First-principles data

According to LDA, AlB4N5 in Imm2, no. 44 (+2% isotropic strain within the (001) plane) has a computed bandgap energy of 3.07 eV.
According to r2SCAN, FeMn3B2 in Fmm2, no. 42 (+2% isotropic strain within the (001) plane) has a wavenumber of the lowest-lying optical phonon at the Brillouin zone centre (negative if imaginary) of 242.9 1/cm.
At the PET-MAD-S 1.6+D3(BJ) (machine-learned potential) level, Ba3CaTe4 in Cmmm shows a wavenumber of the lowest-lying optical phonon at the Brillouin zone centre (negative if imaginary) of 42.11 1/cm.
At the HSE06 level, Rb2Li2SSe in P4mm, no. 99 shows a computed bandgap energy of 3.68 eV.
According to r2SCAN, D03 Fe3Ge (ε = +2.4% along [111], all other strain components zero) has an average nearest-neighbor distance of 2.497 Å, a minimum first-shell distance around Fe of 2.496 Å and a largest Fe–ligand distance in the first coordination shell of 2.554 Å.
At the r2SCAN level, Be2Hg2ZnS5 in I-4m2, no. 119 (ε = -3.6% along [110], all other strain components zero) (remark: without LO-TO splitting) shows a highest-frequency Γ mode without LO–TO splitting of 593 1/cm.
According to PBEsol, ZrO2 in Pca21 (-0.5% biaxial strain in the (010) plane) has a static dielectric constant of 25.6. Experimentally, ZrO2 (phase not stated) has a static permittivity of 25 (gate dielectric).
At the PBEsol level, Ba2Ag2SeTeF2 in P4mm, no. 99 (+3% isotropic strain within the (100) plane) shows a strain-induced change in total energy of 11.25 meV atom⁻¹ and an average in-plane normal stress (+ tensile, − compressive) of 2.548 GPa.
According to HSE06, Sr2SnTe3Se in Ama2, no. 40 has a cell volume per atom of 36.0 Å3/atom.
At the PBEsol level, RuPt in P4/mmm, no. 123 ([100]–[001] shear strain: +3.6%) shows a near-Fermi-level density of states (DOS, window half-width ≈ 0.2 eV) of 1.350 states/eV per atom, an average Fermi velocity of 4.780 10⁵ m/s, a strain-induced change in total energy of 13.21 meV atom⁻¹ and a τ_shear of 8.138 GPa.
At the PET-MAD-S 1.6 (machine-learned potential) level, SbGa3N2As2 in P3m1, no. 156 (remark: doubtful: this method may have relaxed the cell to another structure than the given one) shows a formation energy of -0.09 eV atom⁻¹.
According to HSE06, CdZn4SeTe4 in Imm2, no. 44 has a computed smallest valence-to-conduction band gap at the same k-point of 1.959 eV.
At the HSE06 level, CaZrNb2B8 in Immm, no. 71 shows a cell volume per atom of 9.9 Å3/atom.
According to PET-OMAD-S (machine-learned potential), aluminum phosphide in P42/mnm, no. 136 (uniaxially strained by +1.5% along [001]) has a cell volume per atom of 21.5 Å3/atom.
According to PBEsol, HfZr2TiN4 in Cmmm, no. 65 has a computed bandgap energy of 0.00 eV.
At the r2SCAN+D3(BJ) level, gray arsenic (uniaxially strained by -2% along [11-20]) (remark: doubtful) shows a c-axis lattice parameter of 10.79 Å. In the lab, unstrained As (α (A7), R-3m) shows a = 3.76, c = 10.55 Å (hexagonal axes).
At the PET-OMat-S (machine-learned potential) level, Hf2NbTe6 in P-31m, no. 162 (remark: doubtful: it includes the strain energy of another functional's geometry) shows an energy of mixing ΔE_mix (reference states: HfTe2 and NbTe2, both in space group P-3m1) of 26.08 meV atom⁻¹.
At the r2SCAN level, Ga4SiO8 in C2/m, no. 12 shows a cell volume per atom of 10.5 Å3/atom.
At the HISS level, Zr2PdPt3Al2 in P3m1, no. 156 shows a cell volume per atom of 16.9 Å3/atom.
At the PBEsol level, Nb3CN2 in Ima2, no. 46 shows a room-temperature resistivity of 30.5 μΩ cm.
At the WC level, BaIr2As2 in I4/mmm, no. 139 shows a near-Fermi-level density of states (DOS, window half-width ≈ 0.2 eV) of 0.558 states/eV per atom.
At the LDA level, Na2LiMoF6 in Fm-3m, no. 225 shows a magnetization M of 0.30 Bohr magnetons per atom.
At the optB88-vdW level, half-Heusler LiInGe in F-43m, no. 216 shows a cell volume per atom of 22.1 Å3/atom.
At the LDA level, Ge6SiC in P3m1, no. 156 shows a near-Fermi-level density of states (DOS, window half-width ≈ 0.2 eV) of 0.091 states/eV per atom.
At the HSE06 level, SrZn2O3 in Immm, no. 71 (-3% isotropic strain within the (001) plane) shows a computed bandgap energy of 2.90 eV.
At the HSE06 level, alpha-germanium telluride in R3m, no. 160 (remark: without LO-TO splitting) shows a highest-frequency Γ mode without LO–TO splitting of 156 1/cm. As measured, it has a highest zone-centre phonon of 122 cm⁻¹ (rhombohedral, A1 mode, Raman).
According to PBEsol, NbP2 in C2/m (+1.2% uniaxial strain along [010]) has a computed bandgap energy of 0.00 eV.
According to HSE06, half-Heusler ZrNiGe in F-43m, no. 216 (+1.5% isotropic strain within the (001) plane) has a computed smallest valence-to-conduction band gap at the same k-point of 1.353 eV, a strain-induced change in total energy of 6.612 meV atom⁻¹ and an average in-plane normal stress (+ tensile, − compressive) of 4.235 GPa.
According to PET-OMAD-S (machine-learned potential), ordered In0.2Al0.8Sb in I-4, no. 82 has a Hill shear modulus of 26.98 GPa, a Young's modulus (Voigt–Reuss–Hill average) of 68.39 GPa, an elastic stiffness c11 of 79.37 GPa, an elastic stiffness c12 of 31.37 GPa, an elastic stiffness c13 of 36.81 GPa and an elastic stiffness c33 of 72.64 GPa.
According to PET-MAD-S 1.6 (machine-learned potential), In3AsSb2 in P3m1 has a wavenumber of the lowest-lying optical phonon at the Brillouin zone centre (negative if imaginary) of 33.99 1/cm.
At the rVV10 level, HfP2O6F2 in P-3m1, no. 164 shows an elastic stiffness c33 of 18.11 GPa, an elastic stiffness c44 of 26.91 GPa and a Voigt-Reuss-Hill Poisson ratio ν_VRH of 0.192.
According to HSE06, HfFeIrAl in F-43m, no. 216 has a formation energy of -0.70 eV atom⁻¹.